* YNbO4 [P2/c]: MACE-MPA-0+D3(BJ) (machine-learned potential) (remark: without LO-TO splitting) highest zone-center phonon frequency 765 cm⁻¹ [observed: YNbO4 (M fergusonite (monoclinic), C2/c): highest zone-centre phonon 832 cm⁻¹ (Raman-active modes only, Raman spectroscopy)]
* Cd2Zn3S4Se [R3m]: PBEsol (remark: without LO-TO splitting) highest zone-center phonon frequency 335 cm⁻¹
* PbSiCS [R3m]: PBE+D3(BJ) (remark: without LO-TO splitting) highest zone-center phonon frequency 970 cm⁻¹
* LiAg2 [P-3m1]: PBE (remark: without LO-TO splitting) highest zone-center phonon frequency 352 cm⁻¹